Task: estimate the GGA-PBEsol result for Ba2Al3GaO8 in P1 (remark: doubtful: the cell and its end members may not have kept one structure).
Answer: energy relative to the composition-weighted average of BaAl$_{2}$O$_{4}$ and BaGa$_{2}$O$_{4}$ in their C2 forms 3.772 meV/atom